Simulation summary

Within ωB97M-V/SMD//B3LYP-D4 with no outer waters, the substitution step from [Hf(OH)$_{4}$(H$_{2}$O)$_{2}$] + C$_{2}$H$_{4}$O$_{3}$ to [Hf(C$_{2}$H$_{2}$O$_{3}$)(OH)$_{2}$(H$_{2}$O)$_{3}$] + H$_{2}$O in water (ligand, in any protonation state: glycolate) (remark: not checked against measurements, and ωB97M-V/SMD's mean absolute error on binding constants is 8.1 log units) is found to have a logarithm of the equilibrium constant (log_10 K) at 25 °C of 5.7 and a standard reaction free energy ΔG° at 25 °C of -32.6 kJ/mol. the 180° ferroelectric domain wall parallel to (110) in the polar orthorhombic (Pca2_1) phase of HfO$_{2}$ (with the tetragonal pattern kept and the polar layers shifted by half a cell) was studied in r2SCAN+rVV10 (remark: not checked against measurements), where its calculated bandgap energy (of a single domain, on the supercell's k-mesh) equals 4.99 eV, its calculated bandgap energy (with the walls, on the supercell's k-mesh) equals 4.98 eV, its ΔE$_{VBM}$ relative to a single domain equals 0.04 eV and its CBO relative to a single domain equals 0.03 eV. Within RPBE//rev-vdW-DF2, the reaction Al(N(CH3)2)2(acac)* → Al(N(CH3)2)(acac)* + N(CH3)2* on Al-terminated RuAl(100) (acac: acetylacetonate) (remark: the program warned about an electronic state) is found to have a barrier height from the adsorbed reactant to the transition state of 0.49 eV and a TS energy vs. gas-phase reactant of -0.65 eV. A Cu-for-Ti substitution in rutile TiO$_{2}$ (charge 0, spin 3/2, about C1 symmetry, nucleus: Cu with 6 O at 1.96 to 1.99 Å, part of the defect and with the most spin) was studied in hybrid DFT (HSE06) (remark: not checked against measurements; a lower, rearranged state exists), where its ⁶³Cu quadrupole coupling constant C$_{Q}$ equals -13.2 MHz and its asymmetry of the EFG tensor equals 0.47.